Computed values

Crystal	System	Theory	Remark	Transition-state Si–H bond length for the bond being broken [Å]	ν$_{imag}$ of the transition state (magnitude, slab frozen) [cm⁻¹]	net Bader charge of the adsorbate at the transition state [e]	ZPE correction to E$_{a}$,fwd [eV]
the reaction SiH3N(CH3)2* → SiH2N(CH3)2* + H* on Si-terminated CoSi2(111) precovered with 3.4 (EtCp) per nm²	1.49 nm² cell	rev-vdW-DF2	the layer has a lower arrangement that the search missed; the barrier may be too high, as the path starts above the reactants' lowest state	1.66	276	-0.30	-0.05
the reaction SiH2I2* → SiHI2* + H* on Si-terminated IrSi(011) (axes b < a < c) precovered with 4.4 PF3 per nm²	1.57 nm² cell	rev-vdW-DF2	the barrier may be too low, as DFT didn't follow the whole path	2.19	48	-0.38	-0.09